monoclinic Cd<sub>2</sub>SiO<sub>4</sub> (space group #12) | MACE-MPA-0+D3(BJ) (machine-learned potential) | ΔE<sub>f</sub>: -1.8 eV/atom
AgNi2AlO4 (space group I-42m), +1.2% biaxial strain in the (110) plane | GGA-PBEsol | magnetic moment per atom: 0.5 μB per atom
Ca2SSe (space group R-3m), -0.75% biaxial strain in the (0001) plane | r2SCANh | calculated direct band gap: 3.977 eV
monoclinic intermetallic NbPt (space group #10) | AM05 | ΔE<sub>f</sub>: -0.7 eV/atom
monoclinic MgBi<sub>2</sub>O<sub>4</sub> (magnesium bismuth oxide) (space group #12) | DFT-LDA | orientationally averaged electronic relative permittivity ε<sub>r</sub>,∞: 5.227 | polarization-averaged long-wavelength refractive index: 2.286
tetragonal intermetallic HfNiGa (space group #107) | HSE | Debye temperature Θ<sub>D</sub> from the average sound velocity: 309.9 K
rhombohedral Sc<sub>3</sub>In<sub>3</sub>GaN<sub>7</sub> (scandium indium gallium nitride) (space group #160), -0.5% (0001) biaxial strain | HSE | calculated direct band gap: 2.018 eV
alpha-ThSi2-type LaSi<sub>2</sub> | GGA-PBEsol | frequency of the lowest Γ-point optical mode (negative values denote imaginary frequencies): 113.0 cm⁻¹ | e-ph resistivity at 300 K (I ∥ ab): 20.95 μΩ cm | phonon contribution to the c-axis resistivity at 300 K: 19.55 μΩ cm | λ<sub>ep</sub>: 0.544 | mean free path of electrons at 300 K: 6.384 nm; vs experiment: resistivity 236 μΩ cm (tetragonal), resistivity 236 μΩ cm (293 K)
trigonal HfMo<sub>2</sub>O<sub>8</sub> (hafnium molybdenum oxide) (space group #164) | vdW-DF2 (remark: doubtful: the cell is unstable against strain in DFT) | c<sub>44</sub>: 13.83 GPa | Poisson's ratio (Voigt–Reuss–Hill average): 0.274
cubic intermetallic ZrAuIn (space group #216) | LAK | calculated direct band gap: 0.935 eV
cubic LiPdP (lithium palladium phosphide) (space group #216) | r²SCAN | volume: 15 A^3/atom
Ba2LuSbO6 (space group Fm-3m) | SCAN | calculated direct band gap: 4.199 eV